Calculated properties

| formula | symmetry | experiment | method | remark | result |
|---|---|---|---|---|---|
| Cs2YbCl4 | I4/mmm, #139 | - | r2SCAN and r2SCAN+rVV10 | - | electronic permittivity 2.86; ionic permittivity 4.59; refractive index 1.69; birefringence 0.056; reflectance below the gap 0.066; electronic polarisability 22.2 Å³ per formula unit |
| W2OF8 | P1, #1 | - | HSE06 | - | electronic permittivity 3.03; refractive index 1.74; birefringence 0.512; reflectance below the gap 0.073; electronic polarisability 14.0 Å³ per formula unit |
| rhombohedral AgTaO3 | R3c, #161 | - | HSE06 | - | electronic permittivity 5.32; refractive index 2.31; birefringence 0.007; reflectance below the gap 0.156; electronic polarisability 8.54 Å³ per formula unit |
| CaSc2S4 | Cmcm, #63 | - | HSE06 | - | electronic permittivity 6.26; refractive index 2.50; birefringence 0.045; reflectance below the gap 0.184; electronic polarisability 22.1 Å³ per formula unit |
| TiTaSbO6 | P-1 | - | HSE06 | - | electronic permittivity 5.19; refractive index 2.28; birefringence 0.125; reflectance below the gap 0.152; electronic polarisability 15.4 Å³ per formula unit |
| BaTe2O6 | Cmcm, #63 | - | HSE06 | - | electronic permittivity 3.95; refractive index 1.99; birefringence 0.248; reflectance below the gap 0.109; electronic polarisability 15.7 Å³ per formula unit |
| LiTa3O8 | P21/c | - | r2SCAN | - | electronic permittivity 4.69; ionic permittivity 22.9; refractive index 2.17; birefringence 0.070; reflectance below the gap 0.136; electronic polarisability 18.1 Å³ per formula unit |
| MgCO3 | P321, #150 | MgCO3 (magnesite, R-3c): size of the birefringence = 0.191 (at 589 nm); MgCO3 (trigonal): refractive index = 1.7 (at 589 nm, higher of two listed values) | r2SCAN | - | electronic permittivity 2.65; ionic permittivity 4.13; refractive index 1.63; birefringence 0.177; reflectance below the gap 0.057; electronic polarisability 3.99 Å³ per formula unit |
| BaZnAsF | P4/nmm, #129 | - | r2SCAN | - | electronic permittivity 6.95; ionic permittivity 9.48; refractive index 2.64; birefringence 0.673; reflectance below the gap 0.203; electronic polarisability 13.6 Å³ per formula unit |
| RbCO2N5 | Cc, #9 | - | HSE06 | - | electronic permittivity 2.37; refractive index 1.54; birefringence 0.108; reflectance below the gap 0.045; electronic polarisability 10.2 Å³ per formula unit |
| MgZnSe2 | P-4m2, #115 | - | HSE06 | - | electronic permittivity 5.07; refractive index 2.25; birefringence 0.024; reflectance below the gap 0.148; electronic polarisability 13.3 Å³ per formula unit |
| AgC6F5 | Cmcm, #63 | - | HSE06 | - | electronic permittivity 2.89; refractive index 1.70; birefringence 0.304; reflectance below the gap 0.067; electronic polarisability 13.9 Å³ per formula unit |
| Sr3LaCo2O8 | Cm, #8 | - | r2SCAN+U and PBEsol+U | has imaginary modes | electronic permittivity 10.3; refractive index 3.22; birefringence 0.846; reflectance below the gap 0.276; electronic polarisability 32.8 Å³ per formula unit; highest polar longitudinal frequency 650 cm-1 |
| 6H-perovskite Ba3CaRu2O9 | - | - | r2SCAN and HSE06 | has imaginary modes | electronic permittivity 4.62; ionic permittivity 19.4; refractive index 2.15; birefringence 0.140; reflectance below the gap 0.133; electronic polarisability 28.8 Å³ per formula unit |
| BiO(NO3) | Aem2, #39 | - | r2SCAN and r2SCAN+rVV10 | - | electronic permittivity 4.05; ionic permittivity 14.3; refractive index 2.01; birefringence 0.181; reflectance below the gap 0.113; electronic polarisability 9.42 Å³ per formula unit |
| MnScWO6 | P42nm, #102 | - | r2SCAN+U and HSE06 | has imaginary modes | electronic permittivity 5.18; refractive index 2.28; birefringence 0.211; reflectance below the gap 0.152; electronic polarisability 14.1 Å³ per formula unit; highest polar longitudinal frequency 856 cm-1 |